Calculated properties

| compound | symmetry | method | result |
|---|---|---|---|
| MgThUO6 | P-31c | r2SCAN meta-GGA | energy of the next conduction band above the lowest one 0.00 eV; mh 1.7 mₑ; hole density-of-states effective mass 1.7 mₑ; valence band effective density of states Nv at 300 K 5.7e+19 cm⁻³; E(VB) − E(VB−1) 0.28 eV |
| rhombohedral Li₂LaNpO₆ | R3̄, No. 148 | r2SCAN meta-GGA | energy of the next conduction band above the lowest one 0.83 eV; mh 3.7 mₑ; hole density-of-states effective mass 16 mₑ; valence band effective density of states Nv at 300 K 1.6e+21 cm⁻³; E(VB) − E(VB−1) 0.00 eV |
| monoclinic LiHgNpO₅ | C2/c, No. 15 | r2SCAN meta-GGA | energy of the next conduction band above the lowest one 0.00 eV; mh 3.1 mₑ; hole density-of-states effective mass 5.4 mₑ; valence band effective density of states Nv at 300 K 3.1e+20 cm⁻³; E(VB) − E(VB−1) 0.01 eV |
| K4UO2(CO3)3 | C2/c | r2SCAN meta-GGA | energy of the next conduction band above the lowest one 0.00 eV; hole density-of-states effective mass 20 mₑ; valence band effective density of states Nv at 300 K 2.2e+21 cm⁻³; E(VB) − E(VB−1) 0.00 eV |